{"compound": "Si₂(CN₂)N₂", "space_group": "Aea2", "system": "substitutional O impurity at the N site, site 8b at 0.03 0.09 0.06", "method": "DD-RSH-CAM", "ε(+1/0) − Ev [eV]": 3.78, "Ec − ε(+1/0) [eV]": 3.68, "ε(0/−1) − Ev [eV]": 4.97, "Ec − ε(0/−1) [eV]": 2.49}
{"compound": "wurtzite AlN", "space_group": "P6₃mc", "system": "Sc-H pair (Sc_Al–Hᵢ)", "method": "r2SCAN meta-GGA", "metastable ε(+1/0) − Ev [eV]": 3.61, "metastable ε(0/−1) − Ev [eV]": 1.57}
{"compound": "ordered Mg₀.₂₅Cd₀.₂₅Zn₀.₅S", "space_group": "I4̄2m", "system": "(001) slab, a half-occupied layer of Zn termination above 2 S", "method": "r2SCAN meta-GGA", "surface energy [J m⁻²]": 0.70}
{"compound": "BaMg₂P₂", "space_group": "P3̄m1", "system": "substitutional S impurity at the P site, in the growth that favours it most", "method": "r2SCAN+rVV10 with HSE06 band edges", "energy of defect formation with the Fermi level at the gap centre [eV]": -0.20}
{"compound": "NaErS₂", "space_group": "R3̄m", "system": "S vacancy", "method": "r2SCAN with HSE06 band edges", "remark": "further charges may be stable", "E_ZPL (hole capture, initial charge +1) [eV]": 1.93, "reorganization energy for hole capture by the q = +1 defect [eV]": 0.83, "mean phonon energy of the q → q + 1 hole-capture transition with q = +1 [meV]": 22, "lower-bound Huang-Rhys factor for capture of a hole by the defect with charge +1": 37.4, "classical barrier height Eb for nonradiative h⁺ capture at q = +1 [eV]": 0.37, "luminescence peak if a centre of charge +1 captures a hole radiatively [eV]": 1.10}
{"compound": "anti-K2NiF4-type Ca₄Bi₂O", "system": "O-on-Bi antisite", "method": "HSE06 hybrid DFT", "remark": "further charges may be stable", "ε(+1/−1) − Ev [eV]": 1.16, "Ec − ε(+1/−1) [eV]": 0.26}
{"compound": "InGaZnO₄", "space_group": "P2/m", "system": "gallium–oxygen divacancy (V_Ga–V_O), an ordered alloy", "method": "r2SCAN meta-GGA", "metastable ε(+1/0) − Ev [eV]": 0.11}
{"compound": "ordered Hf₀.₅Zr₀.₅O₂", "space_group": "Pc", "system": "Si-vacancy pair (Si_Hf–V_Hf), an ordered alloy", "method": "HSE06 hybrid DFT", "remark": "Si_Hf–v_Hf(-4) may not be converged; v_Hf can rearrange into a lower defect", "pairing energy (Fermi level in the middle of the gap, positive means attraction) [eV]": 1.31}
{"compound": "NiCu", "space_group": "R3̄m", "system": "(011̄2) slab, 0.5 Cu (out of NiCu) termination above NiCu₀.₅ (out of NiCu) and NiCu", "method": "r2SCAN meta-GGA", "surface relaxation Δz of the outer Cu atoms (relative to the slab center, outward positive) [Å]": -0.13}
{"compound": "α-Al₂O₃", "system": "Ge-Zn pair (Ge_Al–Zn_Al)", "method": "HSE06 hybrid DFT", "pairing energy (Fermi level at the valence band maximum, positive means attraction) [eV]": -0.36, "pairing energy (Fermi level in the middle of the gap, positive means attraction) [eV]": 0.68, "pairing energy (neutral pair from neutral constituents, positive means attraction) [eV]": 5.60}
{"compound": "Pd₂Al", "space_group": "Pnma", "system": "(100) slab, Pd termination above Pd and Al", "method": "r2SCAN meta-GGA", "surface relaxation Δz of the outer Pd atoms (relative to the slab center, outward positive) [Å]": -0.16}
{"compound": "LiMg₄Os₂H₁₃", "space_group": "P6₃/mmc", "system": "substitutional Dy impurity at the Li site", "method": "r2SCAN with HSE06 band edges", "remark": "further charges may be stable", "E_ZPL (hole capture, initial charge +1) [eV]": 3.67, "reorganization energy for hole capture by the q = +1 defect [eV]": 0.55, "mean phonon energy of the q → q + 1 hole-capture transition with q = +1 [meV]": 72, "lower-bound Huang-Rhys factor for capture of a hole by the defect with charge +1": 7.5, "classical barrier height Eb for nonradiative h⁺ capture at q = +1 [eV]": 4.47, "luminescence peak if a centre of charge +1 captures a hole radiatively [eV]": 3.12}
{"compound": "zinc blende InAs", "system": "substitutional B impurity at the As site", "method": "r2SCAN+rVV10 with HSE06 band edges", "remark": "further charges may be stable", "no. of unpaired electrons for defect charge 0": 0.00, "no. of unpaired electrons for defect charge -1": 1, "no. of unpaired electrons for defect charge -2": 0.00}
{"compound": "orthorhombic LaGaO₃", "system": "Ga interstitial", "method": "r2SCAN with HSE06 band edges", "remark": "further charges may be stable", "E_ZPL (hole capture, initial charge +1) [eV]": 3.44, "reorganization energy for hole capture by the q = +1 defect [eV]": 1.01, "mean phonon energy of the q → q + 1 hole-capture transition with q = +1 [meV]": 59, "lower-bound Huang-Rhys factor for capture of a hole by the defect with charge +1": 17.3, "classical barrier height Eb for nonradiative h⁺ capture at q = +1 [eV]": 1.45, "luminescence peak if a centre of charge +1 captures a hole radiatively [eV]": 2.43}
{"compound": "Ag₂MgGeO₄", "space_group": "I4̄", "system": "(100) slab, O termination above O and Ag₂MgGe, from the bulk band edges", "method": "r2SCAN meta-GGA", "EA [eV]": 5.85}
{"compound": "Ba₁₂V₄O₁₉", "space_group": "C2/m", "method": "r2SCAN meta-GGA", "ΔEf [eV per atom]": -2.87}